Simulation summary

We ran r²SCAN on HSE06 geometries on a substitutional silver impurity at the silicon site in zincblende CSi (3C polytype, charge +1, spin 1, about C3v symmetry, nucleus: Si with 4 C at 1.87 to 1.89 Å, 3.76 Å from the atom with the most spin, mean of 3 alike) and found that its spin density integrated over the atom's Voronoi cell is 0.004 electrons.

When a substitutional magnesium impurity at the hafnium site adjacent to a substitutional tantalum impurity at the hafnium site in monoclinic HfO₂ (charge -2, spin 1/2, about C1 symmetry, nucleus: Hf with 7 O at 2.05 to 2.24 Å, 3.43 Å from the atom with the most spin) is calculated with HSE, the spin density integrated over the atom's Voronoi cell is 0.008 electrons, the s-orbital spin population in the atom's PAW sphere is 0.001 electrons and the d-orbital spin population in the atom's PAW sphere is 0.007 electrons.